Calculations on As1 Cr1 O6 Sr1 (P312) with r2SCAN+U yield a n(O 2p) per atom summed over filled states of 4.9 and an oxygen 2p band centre (filled states only, valence band top at zero) of -2.91 eV. Calculations on C14H15N3O4 (P-1) with r2SCAN+rVV10 yield a n(C 2p) per atom summed over filled states of 2.7, a carbon 2p band centre (filled states only, valence band top at zero) of -5.68 eV, a n(H 1s) per atom summed over filled states of 0.6, a hydrogen 1s band centre (filled states only, valence band top at zero) of -6.71 eV, a n(O 2p) per atom summed over filled states of 4.6 and an oxygen 2p band centre (filled states only, valence band top at zero) of -4.59 eV. Calculations on α-PbBiVO5 with r2SCAN meta-GGA yield a n(Pb 6s) per atom summed over filled states of 1.9, a lead 6s band centre (filled states only, valence band top at zero) of -5.15 eV, a n(Pb 6p) per atom summed over filled states of 0.8, a lead 6p band centre (filled states only, valence band top at zero) of -3.14 eV, a n(Bi 6s) per atom summed over filled states of 1.7 and a bismuth 6s band centre (filled states only, valence band top at zero) of -8.05 eV. With r2SCAN meta-GGA, we obtain for B1 Ba1 H1 O3 (P2_1/c) a n(Ba 5p) per atom summed over filled states of 5.9, a barium 5p band centre (filled states only, valence band top at zero) of -10.45 eV, a n(H 1s) per atom summed over filled states of 0.4, a hydrogen 1s band centre (filled states only, valence band top at zero) of -6.78 eV, a n(B 2p) per atom summed over filled states of 1.1 and a boron 2p band centre (filled states only, valence band top at zero) of -3.96 eV.